Computed values

* InGaZnO4 (amorphous, quench rate = 270 K/ps), O atom (bonded to 1 In, 1 Ga and 1 Zn; 3.10 Å from the defect) at interstitial H (charge +1; as a hydroxyl; nearest metals Zn at 2.5 Å, Zn at 2.5 Å, In at 2.7 Å, Ga at 3.0 Å and Ga at 3.0 Å): DFT-r2SCAN (remark: not checked against measurements; a learned potential made the glass; without the cell's charged background, about 0.2 eV higher per unit of positive charge; with the core hole its sign may differ) O 1s binding energy shift in the initial-state approximation, relative to the O mean in the pristine film 0.37 eV, O 1s BE shift (initial state only, same atom, defective minus pristine) 0.17 eV